Calculated properties

Compound, Space group, Case, Theory, Reflectance at 589 nm [%], n(589 nm), Imaginary refractive index (589 nm), n(193 nm), Imaginary refractive index (193 nm)
Mg1 O8 Zn7, "I-4m2, tetragonal", "Cu incorporated on the Zn sublattice (Cu_Zn) (site 2 of 2), 1 out of 14", PBEsol, 12.80, 2.015, 0.390, 2.000, 0.581